DFT results

compound & symmetry & system & functional & remark & result \\
\hline
Cs2SiF6 & Fm-3m & Sb substituting for Si, 1 in 4 & r2SCAN & - & lattice parameter a 8.972 Å; average distance from the impurity site to the 6 nearest atoms 2.037 Å; volumetric strain based on volume per atom 2.948 % \\
Y-Lu-Hf-Zr compound YLu$_3$Hf$_8$Zr$_4$ & P$\bar{6}$m2 & - & PBEsol & - & V/N 23.0 Å3/atom \\
molybdenum silicide (MoSi) & P2$_1$3 & - & PBE & - & lattice parameter a 4.875 Å; volumetric mass density 7.112 g/cm^3; average distance from each atom to its closest neighbor 2.441 Å; min. internuclear distance 2.441 Å \\
MoAlB MAB phase & Cmcm & neutral Al vacancy, 30-atom cell, from the pure elements & AM05 & doubtful: it includes the strain energy of another functional's geometry & defect formation energy 1.64 eV \\